* CsAuBr2I (I4/mmm, #139): r2SCAN meta-GGA second-order elastic constant C33 31.47 GPa, second-order elastic constant C44 1.11 GPa, Hill-averaged Poisson ratio 0.349
* Os4Pd5 (I4/mmm, #139): GGA-PBEsol second-order elastic constant C33 442.9 GPa, second-order elastic constant C44 161.4 GPa, Hill-averaged Poisson ratio 0.297, v_L (polycrystal) 5.198 km s⁻¹, polycrystalline shear wave velocity 2.792 km s⁻¹, Debye temperature from elastic wave velocities 382.5 K
* Ti5WMn4 (P4/mmm, #123): GGA-PBEsol second-order elastic constant C33 293.9 GPa, second-order elastic constant C44 47.07 GPa, Hill-averaged Poisson ratio 0.374, v_L (polycrystal) 5.838 km s⁻¹, polycrystalline shear wave velocity 2.615 km s⁻¹, Debye temperature from elastic wave velocities 370.9 K
* Gd3HfO (P-4m2, #115): GGA-PBEsol second-order elastic constant C33 122.5 GPa, second-order elastic constant C44 54.63 GPa, highest phonon frequency at q = 0 for the cell used in the calculation 389.6 cm^-1, maximum local spin moment 6.943 μB, Hill-averaged Poisson ratio 0.273, v_L (polycrystal) 3.715 km s⁻¹